r²SCAN predicts that Pd impurity at the (112̄2) symmetric tilt boundary with [11̄00] tilt axis in hexagonal close-packed Ru (substituted for Ru where the boundary is most open, one solute atom per 0.95 nm² of grain boundary) (remark: this method missed its lab check) has a ΔE_seg (bulk Ru substitutional reference, negative = exothermic segregation) of -0.25 eV.